* Sr2CN2BrI (Cm), on the lattice of Ba2CN2BrI: r2SCAN meta-GGA lowest Γ-point phonon frequency excluding acoustic modes (imaginary reported as negative) 49.44 cm^-1, average high-frequency dielectric constant 3.026, zero-frequency electronic refractive index (directional average) 1.739
* BNbO4 (F-43m, #216): MACE-MPA-0 (machine-learned potential) lowest Γ-point phonon frequency excluding acoustic modes (imaginary reported as negative) -72.42 cm^-1
* VPd7 (I4/mmm, #139), uniaxial ε_[110] = +2%, ε_⊥ = 0: r2SCAN meta-GGA lowest Γ-point phonon frequency excluding acoustic modes (imaginary reported as negative) 82.50 cm^-1
* SiN2 (Pa-3): DFT-LDA lowest Γ-point phonon frequency excluding acoustic modes (imaginary reported as negative) 408.4 cm^-1